Ca1 S1 [P6₃/mmc]
functional: the study of doping limits (r2SCAN, against HSE06's band edges)
n-type doping limit below the CBM: -1.16 eV

Ir8 K1 Na1 Si8 Sr3 [I4mm]
functional: r2SCAN+rVV10, for its lowest face
surface formation energy per unit area: 0.24 J/m2
Φ: 2.20 eV